compound & symmetry & functional & resistivity ρ at 300 K [μΩ-cm] \\
\hline
MgCa2Pt2 & Immm & DFT-r2SCAN & 9.5 \\